- Ca5Pd4Ag (P4/mmm, no. 123), (1 0 1) face, 6.9 Å thick film: DFT (r2SCAN) (remark: doubtful) average DOS within approximately ±0.2 eV of the Fermi level 0.402 states/eV per atom